We ran r2SCAN molecular dynamics on one impact of a neutral 25 eV Ar atom on clean Si(100)-p(2×2) (buckled dimers) + 13.5 Cl/nm² (incident along the normal, on a line that passes 1.76 Å from Cl 2.7 Å below the top and 1.50 Å from Si 7.7 Å below the top, slab at 0 K, depths below the host's highest atom, negative above it) (remark: one trajectory, not a mean) and found that its potential energy gained by the system at time 38.3 fs is 3.25 eV, its potential energy gained by the system at time 44.9 fs is 4.79 eV, its potential energy gained by the system at time 108.5 fs is 13.88 eV, its potential energy gained by the system at time 257.7 fs is 9.81 eV, its potential energy gained by the system at time 452.7 fs is 9.64 eV and its potential energy gained by the system at time 725.7 fs is 6.22 eV.

We ran r2SCAN molecular dynamics on the recoil ejection of AlF from the surface of F-modified Al(111) (7.3 F nm⁻² added to the bare surface) (kick along the outward normal to the group AlF as a whole with ligands that it shared with its neighbours, which has 7 Al-Al and 1 F-Al bonds to the surface and whose Al lies 4.69 Å below the highest atom, 0.83 nm² cell at 0 K, one trajectory after a recoil of 5.364 eV) and found that its potential energy gained by the system at time 126.13 fs is 4.03 eV, its potential energy gained by the system at time 168.63 fs is 4.21 eV, its potential energy gained by the system at time 224.2 fs is 4.26 eV, its potential energy gained by the system at time 289.58 fs is 4.19 eV and its potential energy gained by the system at time 358.23 fs is 4.24 eV.

When one impact of a neutral 25 eV Ne atom on clean W(110) (incident along the normal, aimed at a point 0.1 Å from the highest W atom, on a line that passes 0.10 Å from W at the top and 1.48 Å from W 2.1 Å below the top, slab at 0 K, depths below the host's highest atom, negative above it) is calculated with r2SCAN molecular dynamics (remark: one trajectory, not a mean), the potential energy gained by the system at time 0.8 fs is -0.02 eV, the potential energy gained by the system at time 5 fs is 0.00 eV, the potential energy gained by the system at time 9.3 fs is 0.20 eV, the potential energy gained by the system at time 13.5 fs is 2.31 eV, the potential energy gained by the system at time 19.1 fs is 22.75 eV and the potential energy gained by the system at time 21.7 fs is 10.01 eV.

We ran r2SCAN molecular dynamics on one impact of a neutral 15 eV Ar atom on adsorbate-free GaN(10-10) (incident along the normal, aimed at a point 0.1 Å from the middle of the widest gap between the top atoms, on a line that passes 1.64 Å from N at the top and 1.73 Å from Ga 0.3 Å below the top, slab at 0 K, depths below the host's highest atom, negative above it) (remark: one trajectory, not a mean) and found that its potential energy gained by the system at time 1.3 fs is -0.04 eV, its potential energy gained by the system at time 8.9 fs is -0.01 eV, its potential energy gained by the system at time 16.5 fs is 0.40 eV, its potential energy gained by the system at time 24.3 fs is 2.17 eV, its potential energy gained by the system at time 34.2 fs is 7.32 eV and its potential energy gained by the system at time 40 fs is 10.04 eV.

We ran r2SCAN molecular dynamics on one impact of a neutral 25 eV Ar atom on hydroxylated m-HfO<sub>2</sub> (-111) bearing 2.3 on-top and 2.3 bridge-bonded OH/nm², after replacement of OH by F at 4.6/nm² (incident along the normal, on a line that passes 1.81 Å from O 0.2 Å below the top and 0.91 Å from O 1.0 Å below the top, slab at 0 K, depths below the host's highest atom, negative above it) (remark: one trajectory, not a mean) and found that its potential energy gained by the system at time 45.9 fs is 10.84 eV, its potential energy gained by the system at time 87.1 fs is 13.34 eV, its potential energy gained by the system at time 120 fs is 13.97 eV, its potential energy gained by the system at time 135 fs is 13.81 eV, its potential energy gained by the system at time 165 fs is 10.41 eV and its potential energy gained by the system at time 206.1 fs is 8.99 eV.

When the recoil ejection of AlF2 from the surface of fluorinated α-Al2O3(0001), with 15.3 bridging F per nm², then modified (O replaced by 2 F: 1.5 per nm²) (kick along the outward normal to the group AlF2 as a whole, which has 3 Al-F bonds to the surface and whose Al lies 1.10 Å below the highest atom, 1.37 nm² cell at 0 K, one trajectory after a recoil of 11.42 eV) is calculated with r2SCAN molecular dynamics, the potential energy gained by the system at time 9.11 fs is 1.35 eV, the potential energy gained by the system at time 19.09 fs is 3.27 eV, the potential energy gained by the system at time 30.23 fs is 4.79 eV, the potential energy gained by the system at time 43.05 fs is 5.96 eV, the potential energy gained by the system at time 57.64 fs is 6.96 eV and the potential energy gained by the system at time 76.83 fs is 7.99 eV.

We ran r2SCAN molecular dynamics on the recoil ejection of SiCl(NH2) from the surface of amorphous Si<sub>3</sub>N<sub>4</sub> bearing NH<sub>2</sub> and NH, reconstructed and then loaded with 3.4 HCl per square nanometre (kick along the outward normal to the group SiCl(NH2) as a whole, which has 2 Si-N bonds to the surface and whose Si lies 1.89 Å below the highest atom, 1.16 nm² cell at 0 K, one trajectory after a recoil of 17.62 eV) (remark: a learned potential made the glass) and found that its potential energy gained by the system at time 92.47 fs is 11.14 eV, its potential energy gained by the system at time 110.47 fs is 11.20 eV and its potential energy gained by the system at time 127.6 fs is 9.61 eV.

We ran r2SCAN molecular dynamics on the recoil ejection of TiO from the surface of initially bare TiN(100) slab with O in place of N at 2.8 per nm² (kick along the outward normal to the group TiO as a whole with ligands that it shared with its neighbours, which has 3 Ti-N, 1 Ti-O and 4 O-Ti bonds to the surface and whose Ti lies 0.22 Å below the highest atom, 0.71 nm² cell at 0 K, one trajectory after a recoil of 11.07 eV) and found that its potential energy gained by the system at time 103.59 fs is 8.25 eV and its potential energy gained by the system at time 128.36 fs is 8.64 eV.

When the recoil ejection of SiF2 from the surface of rearranged form of amorphous SiO2 with OH, then modified (added HF: 2.8 per nm²) (kick along the outward normal to the group SiF2 as a whole, which has 2 Si-O bonds to the surface and whose Si lies 3.09 Å below the highest atom, 1.45 nm² cell at 0 K, one trajectory after a recoil of 20.83 eV) is calculated with r2SCAN molecular dynamics (remark: a learned potential made the glass), the potential energy gained by the system at time 105.17 fs is 14.37 eV.